Calculated properties

| compound | symmetry | theory | result |
|---|---|---|---|
| Li3Ca3Zn5Sn | Imm2 | HSE | density of states within about 0.4 eV of the Fermi level 0.403 states/eV per atom |
| tetragonal cerium fluorosulfide | No. 129 | GGA-PBEsol | density of states within about 0.4 eV of the Fermi level 2.295 states/eV per atom; spin polarisation near the Fermi level 84.24 %; largest spin moment on one atom 0.830 μB |
| cubic plutonium monoselenide | No. 225 | GGA-PBEsol | density of states within about 0.4 eV of the Fermi level 3.022 states/eV per atom; spin polarisation near the Fermi level 90.77 %; largest spin moment on one atom 5.024 μB |
| Sc4TaP4N | Immm | r²SCAN | density of states within about 0.4 eV of the Fermi level 0.249 states/eV per atom |